DFT results

When a free-standing (011) film of 4 cation layers cut from polar orthorhombic (Pca21) ZrO2 (polar axis c, with 1 × (OH⁻ added on the positive face and H⁺ added on the negative face) per 38 Å² cell) is calculated with r2SCAN+rVV10 (remark: not checked against measurements), the surface stress along the cell's 5.27 Å edge (positive if tensile) is -0.80 N/m, the surface stress perpendicular to the cell's 5.27 Å edge (positive if tensile) is 3.35 N/m and the magnitude of the shear surface stress along the cell's 5.27 Å edge is 0.10 N/m.